Computed values

H-covered Si(111), reaction Ge2H6(g) + H* → GeH3* + GeH4(g) (exchange with a surface group; the molecule's Ge atom gives one of its own H atoms to the leaving group, and takes the surface's) at a surface Si atom, 1.15 nm² cell; rev-vdW-DF2//r2SCAN+rVV10 (remark: not checked against measurements); reactant adsorption energy (negative if bound) -0.23 eV; energy of reaction between isolated reactants and isolated products -0.18 eV; energy of reaction from isolated reactants to adsorbed products, before any product desorbs -0.35 eV; desorption energy E_des (gaseous product) 0.17 eV
(101) surface of α-cristobalite SiO2 with 4.9 Q³ silanols per nm², reaction O-H* + SiH2(NEt2)2 → O-SiH(NEt2)2* + H2 (first ligand exchange), 1.63 nm² supercell; HSE06-D3(BJ)//r2SCAN+rVV10 (remark: not checked against measurements); E_ads before reaction (negative = bound) -1.07 eV; E(separated products) − E(separated reactants) -1.80 eV; ΔE_rxn (separated reactants → separated products, best site found) -1.90 eV; E(adsorbed products before desorption) − E(separated reactants) -1.81 eV; desorption energy of the gaseous byproduct 0.01 eV